- gaseous ZnMe(NHMe), name: methyl(methylamido)zinc: binary-encounter-Bethe (BEB) theory on G0W0 levels//ωB97X-D3(BJ) (remark: not checked against measurements) electron-impact TICS at 10 eV 0.284 Å², electron-impact TICS at 12 eV 0.799 Å², electron-impact TICS at 15 eV 1.95 Å², electron-impact TICS at 20 eV 4.41 Å², electron-impact TICS at 30 eV 8.01 Å², electron-impact TICS at 50 eV 11.1 Å²
- one Ne atom on free-standing monolayer 1H-MoS2 with a vacancy of one Mo and three of its S neighbours (cut from the upper face), permeation TS: r2SCAN+rVV10 (remark: the defect has reconstructed, with an atom moved to another site) height above the sheet's mid-plane -0.32 Å, in-plane radial distance r from the defect center 0.40 Å, Ne Bader charge -0.09 e, distance d(Ne–Mo) from the guest Ne to the sheet's closest Mo 2.96 Å, distance d(Ne–S) from the guest Ne to the sheet's closest S 2.58 Å, opening enlargement, mean lateral displacement of the nearest Mo atoms away from the guest 0.11 Å